DFT results

formula, space group, system, theory, remark, result
double perovskite La2MgGeO6, -, "Gd_La defect, 1 in 6", DFT (PBEsol), -, substitutional energy 0.31 eV
orthorhombic GdF3 (010) surface, -, 7.0 Å film, DFT (r2SCAN), -, E_surf 0.65 J/m²
tetragonal Bi2Ca3Sr2O2, P-4m2, -, DFT (r2SCAN), -, "hole effective mass (harmonic mean over directions) 0.230 mₑ; shear modulus (VRH average) 29.75 GPa; Hill-averaged Young's modulus 74.65 GPa; E_mix (ref. Sr5Bi2O2 and Ca5Bi2O2, both P4/mmm) 12.13 meV per atom; Poisson's ratio (Hill) 0.255; longitudinal sound velocity vl (polycrystalline) 4.154 km s⁻¹"
tetragonal GaNiPd, P4/nmm, "Ge_Ga defect, 1 in 8", PET-MAD-S 1.6 (machine-learned potential), -, substitutional energy -0.04 eV
trigonal Co7Ti5 (10-10) surface, P-3m1, 4.1 Å film, DFT (PBEsol), -, workfunction 4.10 eV
hexagonal Al3CuNiPdZr3, P-6, "Ni_Zr⁰ defect, 27-atom cell", DFT (r2SCAN), -, mean radial displacement of the defect's first coordination shell (positive outward) -0.066 Å; maximum host-atom displacement Δr_max 0.182 Å
γ-MnO2 (001) surface, C2/m, 10.5 Å film, hybrid DFT (HSE06), not the ground state, average nearest-neighbor distance 1.845 Å; slab thickness between the outermost nuclei 10.56 Å; minimum interatomic distance 1.801 Å
tetragonal Pd2Co3Fe5 (110) surface, P4/mmm, 7.7 Å film, DFT (r2SCAN), -, E_surf 2.24 J/m²
tetragonal NiPdCoFe (110) surface, P4mm, 3.6 Å film, DFT (PBEsol), -, density of states N(E) averaged over approximately EF ± 0.2 eV 1.016 states/eV per atom; maximum local spin moment 3.001 μB
tetragonal Al2InYN4, I-4, "V_Y⁰ defect, 40-atom cell", sX-LDA, -, theoretical gap between the highest occupied and lowest unoccupied levels 0.774 eV; net spin magnetisation per cell 3 μB; maximum local spin moment 0.601 μB
GaCuY2, -, "(110)-oriented slab, about 7 Å thick", rev-vdW-DF2, -, workfunction 3.84 eV
tetragonal Ag2Mg4Ca (001) surface, P4_2/mnm, 11.3 Å film, DFT-LDA, -, workfunction 3.32 eV
rhombohedral MgB (11-20) surface, R-3m, 7.8 Å film, DFT (PBEsol), -, theoretical bandgap 0.00 eV
monoclinic TlHClBr (010) surface, Cm, 10.0 Å film, hybrid DFT (HSE06), -, theoretical smallest valence-to-conduction band gap at the same k-point 4.584 eV
triclinic Zr7C2N5, P-1, "H_i⁰ defect, 28-atom cell", DFT (r2SCAN), -, maximum host-atom displacement Δr_max 0.111 Å
Eu4Zn7CuGa8, I-42m, -, HISS, not the ground state, theoretical bandgap 0.00 eV
hexagonal Ga5InSr5, P-6m2, "Ca_Sr defect (5-fold site), 1 in 15", SevenNet-l3i5 (machine-learned potential), -, substitutional energy -0.08 eV
trigonal Ti2Hf3Se9Te, P3m1, "V_Ti⁰ defect (next to 6 Se), 45-atom cell, from the pure elements", HSE06+D3(BJ), doubtful: it includes the strain energy of another functional's geometry, formation energy E_f 5.11 eV
rhombohedral Zn2Pt3Ti2, R-3m, "Ga_Zn defect, 1 in 8", PET-MAD-S 1.6 (machine-learned potential), -, substitutional energy -0.13 eV
hexagonal Rh3Cr (11-20) surface, P-6m2, 8.0 Å film, DFT (r2SCAN), -, E_surf 2.79 J/m²
cubic ZnRuMnV, F-43m, -, MACE-MPA-0 (machine-learned potential), -, bulk modulus B0 158 GPa
In8Te2Se3S3, Cm, "sheet, 1 layer", r2SCAN+D3(BJ)-ATM, doubtful, ionization potential 5.72 eV
monoclinic Al2ScCa2Se6, C2, -, DFT (r2SCAN), -, V/N 23.7 Å³/atom
hexagonal Sn3Pd2IrLa3, P-62m, "Sn_i⁰ defect, 27-atom cell, from the pure elements", DFT (r2SCAN), -, formation energy E_f 2.54 eV